Calculated properties

Task: estimate the rVV10 result for C$_{17}$H$_{10}$FN$_{3}$O$_{2}$ (P-1, no. 2) (P = 4.5 GPa).
Answer: wavenumber of the lowest-lying optical phonon at the Brillouin zone centre (negative if imaginary) 43.56 cm-1

Task: estimate the MACE-MPA-0 (machine-learned potential) result for ZnAu$_{4}$ (I4/mmm, no. 139).
Answer: wavenumber of the lowest-lying optical phonon at the Brillouin zone centre (negative if imaginary) 41.74 cm-1

Task: estimate the rVV10 result for C$_{4}$H$_{4}$O$_{2}$ (P-1, no. 2) (P = 4 GPa).
Answer: wavenumber of the lowest-lying optical phonon at the Brillouin zone centre (negative if imaginary) 99.79 cm-1

Q: What does PET-OMat-S (machine-learned potential) give for Ni$_{2}$PtRu$_{7}$ (P3m1, no. 156)?
A: The wavenumber of the lowest-lying optical phonon at the Brillouin zone centre (negative if imaginary) is 41.86 cm-1.